When PtRh (P-6m2) is calculated with r2SCAN+SOC, the calculated band gap is 0.00 eV.

We ran DFT-HSE06 on Li2BaSnO4 (I-42m) (on the lattice of Li2BaGeO4) and found that its calculated band gap is 4.41 eV.